| formula | symmetry | case | functional | result |
|---|---|---|---|---|
| LaSnSe | P4/nmm, #129 | - | HSE12 | near-Fermi-level density of states (DOS, window half-width ≈ 0.2 eV) 0.340 states/eV per atom |
| SrMgAg | - | (100) film, about 9 Å thick (on the ordered crystal's own axes) | HSE06 | near-Fermi-level density of states (DOS, window half-width ≈ 0.2 eV) 0.463 states/eV per atom |
| TiVO$_4$(001) slab | C2/m, #12 | 12.3 Å film | HSE06 | largest local magnetic moment (spin contribution) 0.777 μB |
| zinc-blende BeSe | F-43m | Ag substituting for Be, 1 in 27 | PBEsol | energy of substitution 2.7 eV |